Crystal; Space group; System; Method; Calculated band gap [eV]
Pb2Cd2SnS5; No. 107; (110) plane strained biaxially by -0.5%; HSE06 hybrid DFT; 0.61
Mn5Ga6; No. 71; -; TASK; 0.00
NaMnO2; P2/c; +1.5% uniaxial strain along [001], other dimensions held; HSE06 hybrid DFT; 3.48
ordered Sc4.5Al1.5N; No. 164; +3% (0001) biaxial strain, out-of-plane dimension fixed; mBEEF; 0.00
Cr3Se4; No. 2; +3% (001) biaxial strain, out-of-plane dimension fixed; DFT (PBEsol); 0.00
Ba2CoCuN; P4/mmm; -; HSE06 hybrid DFT; 0.00
W2RuAl3; No. 166; -; DFT-LDA; 0.00
IrPt5; C2/m; at 16 GPa; HSE06 hybrid DFT; 0.00